Calculations on Y₃Sc₂Ga₃O₁₂ garnet with r2SCAN meta-GGA yield a bulk modulus of 164 GPa. Calculations on B2 TiRu (space group Pm-3m) with r2SCAN meta-GGA yield a bulk modulus of 230 GPa.